DFT results

1. niobium titanium nitride NbTiN [P31m]: r2SCAN density 6.694 g/cm³, mean distance to the nearest neighbour 2.110 Å, lattice constant a 5.238 Å, lattice constant c 4.847 Å, mean distance from the Ti site to its 3 nearest neighbours 2.081 Å